First-principles data

CoAl7MoW2 (space group Cm, monoclinic) was studied in HISS, where its theoretical energy gap equals 0.00 eV.
Within r²SCAN, PbZn3S2Se2 (space group Pmm2) is found to have an E_form of -0.74 eV per atom.